Ga5In2P7 in Cm, Hf atom occupying an In lattice site (site 2 of 2), 1/4 substitution; r²SCAN+rVV10; substitution energy E_sub: 0.36 eV
AlB3P4 in R3m, Sb atom occupying a P lattice site (site 3 of 4), 1/16 substitution; GGA-PBEsol; substitution energy E_sub: 1.78 eV